gaseous SO2H2⁻, doublet, anion of: dihydridodioxosulfur / ωB97X-D3(BJ) (remark: the ion is at best metastable) / S-O distance (center to ligand): 1.479 Å / S-H distance (center to ligand): 1.497 Å / H-S-H angle: 148 degrees / H-S-O angle: 98 degrees / O-S-O angle: 118 degrees
gaseous SOCl⁺, singlet, cation of: chlorooxosulfur / ωB97X-D3(BJ) / S-O distance: 1.411 Å / S-Cl distance: 1.916 Å / Cl-S-O angle: 113 degrees
gaseous SOF3⁻, singlet, anion of: trifluorooxosulfur / ωB97X-D3(BJ) / S-O distance: 1.440 Å / shortest S-F distance (center to ligand): 1.627 Å / longest S-F distance (center to ligand): 1.813 Å / smallest F-S-F angle: 86 degrees / largest F-S-F angle: 166 degrees / smallest F-S-O angle: 96 degrees